Simulation summary

We ran r2SCAN meta-GGA on Pd4Au3Zn (I4/mmm, #139) and found that its Vzz(Pd) is -2.12 ×10²¹ V/m², its electric field gradient asymmetry η at the palladium nucleus is 0.17, its size of the Pd NMR quadrupolar coupling CQ is 33.8 MHz, its max. NQR freq. (Pd) is 10.1 MHz, its Vzz(Zn) is -0.67 ×10²¹ V/m² and its electric field gradient asymmetry η at the zinc nucleus is 0.00.
When CZTS (Cu2ZnSnS4) (P-42c, #112) is calculated with r2SCAN meta-GGA, the Vzz(S) is 10.6 ×10²¹ V/m², the electric field gradient asymmetry η at the sulfur nucleus is 0.33, the size of the S NMR quadrupolar coupling CQ is 17.8 MHz and the max. NQR freq. (S) is 9.07 MHz.
When rubidium ferrate (Rb2FeO4) (Pnma, #62) is calculated with r2SCAN+U, the Vzz(Fe) is 0.25 ×10²¹ V/m² and the electric field gradient asymmetry η at the iron nucleus is 0.49.
When CuNbO3 (R-3c, #167) is calculated with r2SCAN meta-GGA, the Vzz(Cu) is 6.23 ×10²¹ V/m², the electric field gradient asymmetry η at the copper nucleus is 0.00, the size of the Cu NMR quadrupolar coupling CQ is 33.1 MHz, the max. NQR freq. (Cu) is 16.6 MHz, the Vzz(Nb) is -3.11 ×10²¹ V/m² and the electric field gradient asymmetry η at the niobium nucleus is 0.00.
When TiRhPtAu (I-4m2) is calculated with r2SCAN meta-GGA, the Vzz(Ti) is -2.25 ×10²¹ V/m², the electric field gradient asymmetry η at the titanium nucleus is 0.00, the size of the Ti NMR quadrupolar coupling CQ is 13.4 MHz, the max. NQR freq. (Ti) is 2.88 MHz, the Vzz(Rh) is 4.42 ×10²¹ V/m² and the electric field gradient asymmetry η at the rhodium nucleus is 0.00.
When YSbOSe2 (P4/nmm) is calculated with r2SCAN+rVV10, the Vzz(O) is 0.55 ×10²¹ V/m², the electric field gradient asymmetry η at the oxygen nucleus is 0.00, the size of the O NMR quadrupolar coupling CQ is 0.341 MHz and the max. NQR freq. (O) is 0.102 MHz.
When Rb2CuICl3 (Aea2, #41) is calculated with r2SCAN+U+rVV10, the Vzz(Cu) is -10.4 ×10²¹ V/m², the electric field gradient asymmetry η at the copper nucleus is 0.03, the size of the Cu NMR quadrupolar coupling CQ is 55.2 MHz, the max. NQR freq. (Cu) is 27.6 MHz, the Vzz(I) is 38.7 ×10²¹ V/m² and the electric field gradient asymmetry η at the iodine nucleus is 0.14.
When Hf4Ta2Al3C3 (C2/c, #15) is calculated with r2SCAN meta-GGA, the Vzz(Ta) is 8.75 ×10²¹ V/m², the electric field gradient asymmetry η at the tantalum nucleus is 0.31, the size of the Ta NMR quadrupolar coupling CQ is 671 MHz and the max. NQR freq. (Ta) is 142 MHz.